Calculated properties

We ran PBE+D3(BJ) on an isolated sheet of AgP2BiSe6 in No. 148 (2L) and found that its VBM depth below vacuum is 5.4 eV.